{"compound": "Ni3InAl2", "space_group": "P4/mmm", "method": "PET-OMat-S (machine-learned potential)", "remark": "without LO-TO splitting", "highest-frequency Γ mode without LO–TO splitting [1/cm]": 342}